Compound	Space group	Theory	Remark	Magnetic moment per atom [μB/atom]
WMoSe2S2	P-6m2	HSE06+D3	-	0.00
Li2Te	Pnma	hybrid DFT (HSE06)	-	0.00
CaBi3Ge3Sb5O24	P3	DFT (r2SCAN)	-	0.00
Cu14GaGe	Amm2	DFT (r2SCAN)	-	0.00
NdOF	Pnma	r2SCAN+rVV10	4f moments left out	0.00
Ag6NiGe2O6	P-31m	DFT (r2SCAN)	the magnetic order is undecided	0.13
ScMn2	Cmcm	DFT (r2SCAN)	-	0.00
ThOs2P2	Pnma	DFT (r2SCAN)	-	0.00
DyCu2Si2	P-3m1	DFT (r2SCAN)	4f moments left out	0.00
Ca7YPd8	Pmm2	DFT (r2SCAN)	-	0.00
ScHO	R-3m	hybrid DFT (HSE06)	-	0.00
Al4GeC4	P63mc	DFT (r2SCAN)	-	0.00
Sr3LuBi3	R3c	r2SCAN+rVV10	-	0.00
Mg13Se7S6	R-3	DFT (PBEsol)	-	0.00
Ca3Ta2Nb2O8F2	P21/m	DFT (r2SCAN)	-	0.00
BaZn3O4	Cmc21	HSEsol	-	0.00
RbB2PO6	I-42d	DFT (r2SCAN)	-	0.00
cubic RuTe2	-	DFT (r2SCAN)	-	0.00
Rb3Er2Cl9	P-3m1	r2SCAN+rVV10	4f moments left out	0.00
AgTeO3	P21/m	DFT (r2SCAN)	-	0.00
Fe4Ni5Zn	P4/m	DFT (r2SCAN)	-	1.46
Sr4BiO3	R-3m	r2SCAN+rVV10	-	0.00
Rb6K6WO6	R-3	DFT (r2SCAN)	-	0.00
VWTc2	Fm-3m	DFT (r2SCAN)	-	0.07